## ZrO2 in the tetragonal P42/nmc structure with Sr replacing 6.25% of the cations, charge-balanced by vacancies on 3.12% of the O sites, epitaxial constraint: polar phase (111), biaxial strain +2%, orientation of lowest energy for this phase, 1 SQS, Zr30Sr2O62
HSE06 on r2SCAN+rVV10 geometries results
remark: the same calculation in r2SCAN+rVV10 missed its lab check
relative energy ΔE (vs. monoclinic film): -19.8 meV per formula unit